Calculated properties

La4PdPSe2 in P2/m, No. 10 by HISS -> calculated band gap 0.00 eV
MgHf2Zr in P4mm, No. 99, (110) surface, d_slab = 4.4 Å by DFT-PBEsol -> density of states within about 0.2 eV of the Fermi level 1.254 states/eV per atom
Mg4In3 in P63/m, Cu substituting for Mg (next to 9 In and 3 Mg), 1 in 16 by DFT-r2SCAN (remark: doubtful) -> substitution energy 0.64 eV
Rh2Co, (0001) slab, t_film ≈ 13 Å, surface ∥ parent {111}_cubic, outermost Rh → Ag by DFT-PBEsol -> density of states within about 0.2 eV of the Fermi level 0.991 states/eV per atom, spin polarisation near the Fermi level -36.03 %, largest spin moment on one atom 1.888 μB
HfPTe in C2/m, neutral Te vacancy, 30-atom cell, from the pure elements by DFT-HSE06 (remark: doubtful: it includes the strain energy of another functional's geometry) -> formation energy 2.49 eV
CoNi2Zn in R-3m, No. 166, (10-10) surface, d_slab = 5.8 Å by DFT-r2SCAN -> mean distance to the nearest neighbour 2.410 Å, distance between the film's outermost nuclei 5.279 Å, shortest distance between two atoms 2.359 Å
Ba3SrNb2O9 in P-3m1, No. 164 by DFT (LDA) (remark: doubtful: it includes the strain energy of another functional's geometry) -> formation energy -3.26 eV per atom
Bi2SSeI2 in Pm, sheet, 3 layers by HSE06+D3 -> electron effective mass 0.25 electron masses